Th segregated at the Σ7 (321)[-111] symmetric tilt grain boundary in fcc Ir (lowest-energy site, one solute atom per 0.83 nm²) was studied in DFT (r2SCAN), where its solute-to-nearest-Ir distance for the Th solute equals 2.65 angstrom, its Bader charge on the Th solute atom equals 1.80 e and its Voronoi atomic volume of segregated Th equals 18.1 Å3.
Within PBEsol on HSE06 geometries, the hydrogen–oxygen complex (H_i–O_C) in 4H-CSi (4H polytype, charge 0, spin 1/2, on the quasi-cubic site of C, about C1 symmetry, nucleus: C with 4 Si at 1.88 to 1.89 Å, 4.66 Å from the atom with the most spin) (remark: this charge is never the stable one) is found to have a Voronoi atomic spin population ρ of 0.015 electrons.
Ca substituting for Al at the (10-14) twin boundary in corundum Al2O3 (defect charge -1, 1 atom per 0.67 nm² of GB plane) was studied in DFT (r2SCAN) (remark: not checked against measurements; no finite-size charge correction; the two grains differ in potential), where its E_seg at the most stable segregation site, relative to a substitutional site in bulk Al2O3 (negative if bound) equals -1.99 eV.
Within DFT (r2SCAN), the fluorine–silicon complex (F_i–Si_Zr) in monoclinic O2Zr (lowest-energy configuration for each charge state) (remark: not checked against measurements) is found to have a trace of the relaxation volume tensor for q = -1, EF at the VBM of 18.2 Å3, a relaxation volume (charge state -1, electron reservoir at the CBM) of 18.1 Å3, a formation energy shift per percent of tensile biaxial (001) strain, q = -1, at EF = EV of -131 meV/% and a slope of defect formation energy vs. tensile strain, uniaxial stress along [100], charge -1, Fermi level at the valence band edge of -131 meV/%.
The reaction Cl(g) → Cl(surface) on monolayer MoS2, after adsorbing 2.9 Cl per nm² (1.40 nm² cell) was studied in HSE06//r2SCAN+rVV10 (remark: not checked against measurements; a rebuilt layer, which a real surface needn't reach; this coverage is unstable against its neighbours, or a lower structure was missed), where its mean differential reaction energy over the range from zero to this coverage equals -0.51 eV.
Within r2SCAN+rVV10, the reaction Si-O + NH3 → Si-NH2 + H-O of one molecule with one Si-O bond in SiO2 (amorphous) (local geometry of one site picked for low-energy transition and final states: 1.65 Å bond from the attacked Si (4 O ligands) to the leaving O (bound to 2 Si, 157° apart)) (remark: a learned potential made the glass) is found to have a zero-point energy correction to the pre-reaction complex energy (relative to the free gas and the empty glass) of 0.17 eV, a ΔZPE‡ relative to the separated gas molecule and glass host of 0.10 eV and a zero-point contribution to the energy of reaction (referenced to the isolated molecule and pristine glass) of 0.10 eV.
Within DFT (r2SCAN), MoSi2 (molybdenum silicide) (space group I4/mmm) (C11b phase, pure shear stress on the (011) plane in the [100] direction) (remark: not checked against measurements; in r2SCAN an instability sets in before the peak) is found to have an engineering shear strain γ at the ideal shear strength of 17.5 %.
Within transition-state theory on r2SCAN+rVV10, the reaction O-H* + Ru(dmpd)2 → O-Ru(dmpd)* + Hdmpd (Ru(dmpd)2 = bis(2,4-dimethylpentadienyl)ruthenium) on Cu2O(100) surface bearing 5.6 bridging OH groups per nm², representing the native oxide of copper (1.43 nm² supercell, gas pressure 10 Pa) (remark: this method missed its lab check on sticking probabilities; the saddle may be that of another motion) is found to have a log10 of net reaction events per site per second at 150 °C, disregarding competing reactions of -2.4, a log10 of net reaction events per site per second at 250 °C, disregarding competing reactions of -2.1, a log10 of net reaction events per site per second at 350 °C, disregarding competing reactions of -1.8 and a log10 of net reaction events per site per second at 450 °C, disregarding competing reactions of -1.7.
hexagonal wurtzite ZnO with 2.08% oxygen deficiency in the form of uncompensated vacancies (fully relaxed Zn48O47 supercell) was studied in DFT (r2SCAN) (remark: not checked against measurements), where its ε⊥(0) relative to c at fixed strain equals 9.12 and its static k value along c at fixed strain equals 9.93.
the gas-phase reaction TiCp2Cl2 + SiH4 → TiCp2HCl + SiH3Cl was studied in transition-state theory on r2SCAN-D4//PBE0-D3(BJ) (remark: not checked against measurements), where its base-10 logarithm of the per-molecule reaction rate in s⁻¹ at 200 °C and p(co-reactant) = 100 Pa equals -10.2, its base-10 logarithm of the per-molecule reaction rate in s⁻¹ at 300 °C and p(co-reactant) = 100 Pa equals -8.0 and its base-10 logarithm of the per-molecule reaction rate in s⁻¹ at 400 °C and p(co-reactant) = 100 Pa equals -6.4.
An O atom (bonded to 2 In and 2 Zn at 1.96 to 2.26 Å) in amorphous In-Zn oxide (In:Zn = 1:2) (defect-free, quenched sample 2) was studied in LAK on r2SCAN geometries (remark: such values missed their lab check; a learned potential made the glass), where its ¹⁷O C_Q equals -2.93 MHz.
gaseous [B(OEt)3]2 was studied in PBE0-D3(BJ), where its molecular dipole equals 0.11 D, its highest occupied molecular orbital eigenvalue, ε_HOMO equals -7.81 eV, its computed H-L gap equals 7.64 eV, its ZPVE equals 1152.3 kJ/mol, its absolute entropy at 298 K (standard state) equals 729 J/(mol K) and its harmonic wavenumber of the most intense infrared absorption equals 1465 1/cm.
P21/c HfO2 co-doped with 12.5% V on the cation sublattice and 6.25% N on the anion sublattice (stress-free, Hf28V4O60N4 SQS supercell, one configuration) was studied in r2SCAN+rVV10, where its effective coordination number of N equals 1.0 and its average bond length lav of N equals 1.638 angstrom.
Within PBEsol ΔSCF on r2SCAN geometries, the oxygen–magnesium complex (O_i–Mg_Zn) in InGaZnO4 (indium gallium zinc oxide) (space group P2/m) (Ga and Zn ordered in rows, charge +2, atom: In with 6 O at 2.06 to 2.37 Å, 2.3 Å from the defect) (remark: such values missed their lab check, which had only other elements) is found to have an In 3d core-level shift relative to the same site in the perfect crystal of 0.84 eV and a ΔEB(In 3d) relative to the perfect-crystal In site average of 0.82 eV.
The etch step (*N)SiF3 + COF2(g) → *N(COF) + SiF4(g) (COF2 breaking the last Si-N back bond; once the site has reacted with 2 HF) on non-crystalline Si3N4 with areal densities of 4.3 fluorine atoms/nm² and 4.3 NH groups/nm² (initial coordination shell of the reacting Si: 3 F at 1.57, 1.58 and 1.58 Å plus 1 N at 1.67 Å, scissile bond 1.67 Å, supercell area 1.16 nm²) was studied in transition-state theory on r2SCAN+rVV10 (remark: this method missed its lab check on barriers; its edge-sharing tetrahedra may be unusually reactive; one patch of a glass that a learned potential made; one site of one small amorphous model; the surface is metastable, as it has a lower form), where its log10 of the reaction rate per free site in s⁻¹ from the gas phase at 1 Torr and 25 °C equals -26.8, its log10 of the reaction rate per free site in s⁻¹ from the gas phase at 1 Torr and 250 °C equals -15.3, its log10 of the reaction rate per free site in s⁻¹ from the gas phase at 1 Torr and 600 °C equals -9.0, its log10 k (k in s⁻¹, reaction from the adsorbed state, 25 °C) equals -23.5, its log10 k (k in s⁻¹, reaction from the adsorbed state, 250 °C) equals -9.2 and its log10 k (k in s⁻¹, reaction from the adsorbed state, 600 °C) equals -1.6.
Within ωB97X-D3(BJ), gaseous GeCl(OEt) (name: chloro(ethoxo)germanium) is found to have a Ge–Cl interatomic distance of 2.211 angstrom, a Ge–O interatomic distance of 1.758 angstrom and a Cl–Ge–O angle of 101 °.
polar orthorhombic (Pca21) ZrO2 with Ga on 6.25% of the cation sites and compensating vacancies on 1.56% of the O sites ((111) film at +1% biaxial strain, one quasi-random Zr30Ga2O63 cell) was studied in HSE06 on r2SCAN+rVV10 geometries (remark: not checked against measurements), where its computed electronic band gap (counting any defect levels) equals 5.1 eV.
Within ωB97M-V//r2SCAN+rVV10, the reaction Hf* + 4 F* + 2 PMe3(g) → Hf vacancy + HfF4(PMe3)2(g) at a top Hf atom (originally bonded to 5 F and 1 O) on amorphous HfO2 with 6.7 F per nm² (1.19 nm² cell) (remark: not checked against measurements; one patch of a glass that a learned potential made; the surface is metastable, as it has a lower form) is found to have an overall reaction energy per removed atom of 2.80 eV.
Within r2SCAN molecular dynamics, the recoil ejection of CuF from the surface of F-modified Cu(111) (9.1 F nm⁻² added to the bare surface) (kick along the outward normal to the group CuF as a whole with ligands that it shared with its neighbours, which has 9 Cu-Cu, 1 Cu-F and 2 F-Cu bonds to the surface and whose Cu lies 1.33 Å below the highest atom, 0.66 nm² cell at 0 K) (remark: this method missed its lab check on differences between elements' cohesive energies; may be off, as the trajectory didn't conserve energy well; it probably has to squeeze past another atom; the threshold for a recoil of one of its atoms alone could be quite different) is found to have a minimum recoil energy for ejection of 5.96 eV and a recoil threshold in units of the frozen-atom removal energy of 1.22.
transition state 1 of the aqueous Si(OH)3-NH2 + H3PO4 reaction (Si-N cleavage, silicon nitride cluster model) (4 further explicit waters, etchant at 1 mol/L, associative path; at this point: Si-O forms) was studied in B3LYP-D4/C-PCM, where its interatomic distance r(Si-N) for the bond to the departing group equals 1.839 angstrom, its imaginary frequency (absolute value) equals 49 1/cm, its interatomic distance r(Si-O) for the developing bond equals 2.801 angstrom and its ∠(incoming group···central atom–leaving group) equals 167 °.
Within ωB97M-V//r2SCAN+rVV10, HNMe2 adsorbed on bare hexagonal La2O3(0001) (undissociated, 0.83 molecules/nm²) is found to have an energy of adsorption, negative when adsorption is favorable of -0.92 eV.
RhCl3/AlI3/H2 thermal ALD of RhAl (dosed in that order) on Al/Rh-terminated RhAl(110) (doses: 10 Pa for 2 s then 100 Pa for 10 s then 100 Pa for 10 s, with 5 s purges) was studied in a mean-field microkinetic model on r2SCAN+rVV10//rev-vdW-DF2 (worse than guessing on published processes) (remark: this model missed its lab check; growth from the precursor alone may be false; saturation is unsure, as dense layers rebuild the surface), where its low-temperature edge of the ALD window for temperatures scanned from 50 to 400 °C equals 200 °C and its atomic layer deposition window, upper temperature (scanned 50–400 °C) equals 250 °C.
the formation of [Zn(CH4N2O)(H2O)5]²⁺ from [Zn(H2O)6]²⁺ and CH4N2O in aqueous solution with release of H2O (ligand, in any protonation state: urea) was studied in ωB97M-V/SMD//B3LYP-D4 with 12 explicit outer waters (remark: this method missed its lab check; the method's mean absolute error on like measurements is 1.8 log units), where its log10 of the complex formation constant at 25 °C equals 0.4 and its standard-state reaction Gibbs free energy (25 °C) equals -2.4 kJ/mol.
the conversion of Al(N(CH3)2)3 and RuCl4 into Al(N(CH3)2)3Cl and RuCl3 (all adsorbed) on the aluminum-terminated (100) face of RuAl was studied in r2SCAN+rVV10//rev-vdW-DF2 (remark: the same calculation in rev-vdW-DF2 missed its lab check; the barrier may be too low, as DFT didn't follow the whole path; a lower minimum lies just before the saddle; only an estimate, as no saddle converged), where its energy barrier measured from the isolated adsorbed reactants equals 0.54 eV.